Simulation summary

formula  symmetry  case  theory  remark  ΔEf [eV]
intermetallic Mg2Rh2Zn  No. 127  Vac(Zn) (q = 0) center, 40-atom supercell, referenced to the pure elements  r2SCAN+SOC  doubtful: it includes the strain energy of another functional's geometry  2.95
intermetallic LaNi4Au  No. 187  Vac(La) (q = 0) center, 36-atom supercell, referenced to the pure elements  PET-OMat-S (machine-learned potential)  -  4.09
Ga3AlP2As2  No. 6  Li(i) (q = 0) center, 32-atom supercell, referenced to the pure elements  SevenNet-l3i5 (machine-learned potential)  -  -0.30
zirconium aluminum nitride Zr4AlN3  No. 194  Al(N) (q = 0) center (site 2 of 2), 48-atom supercell, referenced to the pure elements  PBEsol  -  7.18
platinum bismuth antimonide PtBiSb  No. 198  Bi(Pt) (q = 0) center, 24-atom supercell, referenced to the pure elements  r2SCAN+D3(BJ)-ATM+SOC  doubtful: it includes the strain energy of another functional's geometry  2.80
scandium palladium silicide ScPdSi  No. 157  Vac(Pd) (q = 0) center, 27-atom supercell, referenced to the pure elements  BEEF-vdW  doubtful: it includes the strain energy of another functional's geometry  2.60
intermetallic TiTaW2  No. 216  Vac(W) (q = 0) center (next to 4 Ti and 4 W), 32-atom supercell, referenced to the pure elements  BEEF-vdW  doubtful: it includes the strain energy of another functional's geometry  3.59
scandium iron sulfide Sc2FeS4  No. 141  Li(i) (q = 0) center, 28-atom supercell, referenced to the pure elements  optB88-vdW  doubtful: it includes the strain energy of another functional's geometry  -1.87
potassium bismuth selenide KBiSe2  No. 160  Vac(Bi) (q = 0) center, 28-atom supercell, referenced to the pure elements  PBEsol+D3  doubtful: it includes the strain energy of another functional's geometry  4.81
Cd6S2SeTe3  No. 156  Vac(Cd) (q = 0) center (site 6 of 6), 36-atom supercell, referenced to the pure elements  r2SCAN+rVV10  -  3.20
sodium cadmium germanide Na6CdGe2  No. 12  Vac(Ge) (q = 0) center, 36-atom supercell, referenced to the pure elements  HSE06  doubtful: it includes the strain energy of another functional's geometry  1.30
Ac2O3  P-3m1  neutral Ac vacancy, 30-atom cell, Ac-rich  MACE-MPA-0+D3(BJ) (machine-learned potential)  -  11.83
zinc vanadium oxide ZnV2O4  No. 160  Va(O) (q = 0) center (site 2 of 4), 28-atom supercell, referenced to the pure elements  WC  doubtful: it includes the strain energy of another functional's geometry  5.93
VCuGa2  P4/mmm  neutral Ga vacancy, 32-atom cell, from the pure elements  r2SCAN  doubtful  1.73
YFe2GeP  No. 107  Fe(P) (q = 0) center, 25-atom supercell, referenced to the pure elements  PBEsol  -  3.52
K4RuN6O12  No. 148  Vac(N) (q = 0) center, 46-atom supercell, referenced to the pure elements  PBEsol  -  1.62
Y4SnPTe2  No. 10  P(Te) (q = 0) center (site 2 of 2), 32-atom supercell, referenced to the pure elements  r2SCAN+SOC  doubtful: it includes the strain energy of another functional's geometry  -0.24
intermetallic Sr2AuZn4Al3  No. 115  Vac(Al) (q = 0) center (4-fold site), 40-atom supercell, referenced to the pure elements  PBEsol  -  1.30
zirconium titanium telluride ZrTiTe4  No. 10  N(i) (q = 0) center, 48-atom supercell, referenced to the pure elements  r2SCAN+D3(BJ)  -  0.03
francium magnesium hydride Fr2MgH4  No. 139  H(i) (q = 0) center, 35-atom supercell, referenced to the pure elements  r2SCAN  -  2.40
intermetallic Pt2CuIn  No. 139  Vac(In) (q = 0) center, 32-atom supercell, referenced to the pure elements  SevenNet-l3i5 (machine-learned potential)  -  2.46
MgYIr4  F-43m  neutral Mg-on-Ir antisite, 24-atom cell, from the pure elements  r2SCAN+SOC  -  0.07
manganese nickel arsenide MnNi14As  No. 123  Vac(Ni) (q = 0) center (site 5 of 5), 32-atom supercell, referenced to the pure elements  PBEsol  -  1.44
SnGe6Se3Te4  No. 8  Vac(Te) (q = 0) center (site 1 of 4), 42-atom supercell, referenced to the pure elements  r2SCAN+rVV10  -  2.51
intermetallic Y6Au5Sn  No. 65  Y(i) (q = 0) center, 36-atom supercell, referenced to the pure elements  r2SCAN+SOC  -  2.57
Sc6In2O  Fm-3m  neutral O vacancy, 36-atom cell, from the pure elements  PBEsol  -  6.37
magnesium cobalt boride MgCoB  No. 129  Vac(Co) (q = 0) center, 24-atom supercell, referenced to the pure elements  HSE06  doubtful: it includes the strain energy of another functional's geometry  2.67
WMoSSe3  -  Vac(Se) (q = 0) center (site 1 of 3) in a sheet, 36-atom supercell, referenced to the pure elements  PET-OMAD-S+D3(BJ) (machine-learned potential)  -  2.69
Zr2PdSb3  P-4m2  neutral Pd vacancy, 24-atom cell, from the pure elements  r2SCAN  -  1.06
intermetallic Ni3Cu2Al  No. 147  H(i) (q = 0) center, 36-atom supercell, referenced to the pure elements  HSE06  doubtful: it includes the strain energy of another functional's geometry  -0.75
Y5TeSe5  P-1  neutral Kr interstitial, 33-atom cell, from the pure elements  r2SCAN+SOC  doubtful: it includes the strain energy of another functional's geometry  2.36
La4As3Se  No. 13  As(Se) (q = 0) center, 32-atom supercell, referenced to the pure elements  PET-OMat-S (machine-learned potential)  -  1.14